Calculated properties

r2SCAN+rVV10 predicts that a gain peak (mostly the antisymmetric stretch of H bonded to Mo and Si) in the infrared difference spectrum (after less before, reacting groups only, field normal to the surface, 20 cm-1 line width) of the step SiH4 → SiH3* + H* on pristine Mo(110) (in-plane cell area of 1.1 nm²) (remark: such values missed their lab check in r2SCAN+rVV10; the product may have lower forms) has a harm. freq. of 1042 1/cm. HSE06 at r2SCAN's lattice predicts that a complex of a Mg dopant on a Ga site and a Fe dopant on a Ga site in GaN (charge -1, Cs symmetry, local vibrational mode: the 2nd highest of 3, in a phonon gap) (remark: its lab check passed, but had no case like this) has a harm. freq. of 372 1/cm. r2SCAN+rVV10 predicts that the band of the rock of CH3 bonded to C (2 modes per cell) at the reacting site before the step Et* → CH2=CH2* + H* (earlier: Et is adsorbed alone) on bare Ru(0001) (1.0 nm² cell) (remark: such values missed their lab check in r2SCAN+rVV10) has an intensity-weighted centroid of the harmonic frequencies of 994 1/cm and a harmonic frequency ω of the deuterated analog (D for H) of 747 1/cm. PBEsol predicts that the band of the O-H stretch of OH bonded to Ga (one mode per cell) at the reacting site before the step O-SnMe3* + H2O → O-SnMe2(OH)* + CH4 (earlier: SnMe4 binds at O-H and loses Me as CH4) on amorphous InGaZnO4 surface model (OH coverage = 6.9 nm⁻²) (in-plane cell area of 1.2 nm²) (remark: such values missed their lab check in r2SCAN+rVV10; one small patch, and a learned potential made the glass) has a harm. freq. of 3720 1/cm. rev-vdW-DF2 gives the band of the Ge-B stretch of BH2 bonded to two Ge (mixed with the skeletal bend at GeH bonded to B and two Ge; the higher in wavenumber of 2 such; one mode per cell) at the reacting site after the step BH3(g) → BH2* + H* (at the two atoms of one dimer (bare Ge and bare Ge)) on bare Ge(001) slab with the (2×1) reconstruction (in-plane cell area of 2.6 nm²) (remark: other bonds also changed, which the equation doesn't show; the product may have lower forms) a harm. freq. of 560 1/cm. r2SCAN gives a complex of a Si dopant on a Ga site and a Si dopant on a Ga site in GaP (charge 0, Cs symmetry, local vibrational mode: the 5th highest of 6, mostly of atoms other than the defect's Si and Si, in a phonon gap) (remark: its lab check passed, but had no case like this; the structure may be metastable in r2SCAN) a harm. freq. of 289 1/cm. r2SCAN+rVV10 gives the band of the torsion of OH bonded to Si (one mode per cell) at the reacting site after the step O-HfBr3* + NH3 → O-HfBr2(NH2)* + HBr (earlier: HfBr4 binds at O-H and loses Br as HBr) on α-cristobalite SiO2(101) slab bearing 4.9 single silanols (≡Si-OH) per square nanometer of surface (in-plane cell area of 1.6 nm²) (remark: such values missed their lab check in r2SCAN+rVV10; the product may have lower forms) a harm. freq. of 875 1/cm and a harmonic frequency ω of the deuterated analog (D for H) of 638 1/cm. PBEsol gives the band of the antisymmetric Hf-O stretch of O bonded to two Hf (mixed with the antisymmetric Hf-O stretch of OH bonded to two Hf; one mode per cell) at the reacting site after the step O-H* + O-HfCl3* → (O)2HfCl2* + HCl (earlier: HfCl4 binds at O-H and loses Cl as HCl) on amorphous HfO2 with 6.7 OH per nm² (1.2 nm² cell) (remark: such values missed their lab check in r2SCAN+rVV10; one small patch, and a learned potential made the glass; the product may have lower forms) a harm. freq. of 638 1/cm. rev-vdW-DF2 gives the band of the rock of CH3 bonded to Ir (mixed with the rock of CH3 bonded to Ga; 2 modes per cell) at the reacting site after the step GaMe3 → GaMe2* + Me* on pristine Ir(111) (in-plane cell area of 1.0 nm²) (remark: such values missed their lab check in r2SCAN+rVV10; the product may have lower forms) an intensity-weighted centroid of the harmonic frequencies of 741 1/cm. r2SCAN+rVV10 predicts that a gain peak (mostly the Si-H stretch of SiH bonded to Ge and two Si) in the infrared difference spectrum (after less before, reacting groups only, field normal to the surface, 20 cm-1 line width) of the step B2H6(g) → BH3* + BH3(g) (at two bonded surface atoms (bare Ge and bare Ge)) on otherwise hydrogen-covered silicon (110) face (in-plane cell area of 1.3 nm²) (remark: the product may have lower forms) has a harm. freq. of 2153 1/cm. r2SCAN predicts that a complex of the O self-interstitial and a Ga dopant on an Al site in α-Al2O3 in R-3c (charge +1, C1 symmetry, local vibrational mode: the only one, mainly a stretch of O-O) (remark: its lab check passed, but had no case like this) has a harm. freq. of 1135 1/cm, an ω_harm (¹⁶O→¹⁸O at defect O) of 1105 1/cm and a harmonic wavenumber after ¹⁶O → ¹⁸O isotope substitution at an O site 1.35 Å from the defect O atom of 1104 1/cm. RPBE at r2SCAN's lattice gives a complex of a N dopant on an O site and a Cl dopant on an O site in cuprite Cu2O (charge 0, Cs symmetry, local vibrational mode: the 2nd highest of 2 found about its light atoms) (remark: its lab check passed, but had no case like this; the structure may be metastable in r2SCAN; may lie within the host's longitudinal optical band) a harm. freq. of 675 1/cm.